First-principles data

Task: estimate the rev-vdW-DF2 result for the dissociation of adsorbed HI into adsorbed H and I on Rh(111) with 3.0 preadsorbed PF$_3$ per nm² (1.01 nm² of surface per periodic cell) (remark: the saddle is mainly another motion than the bond's breaking).
Answer: d(I–H) at the transition state for the bond being cleaved 1.67 Å, absolute value of the transition-state imaginary frequency, frozen slab 232 cm⁻¹, net adsorbate charge at the transition state from Bader analysis 0.24 e and zero-point energy correction to the forward activation energy -0.03 eV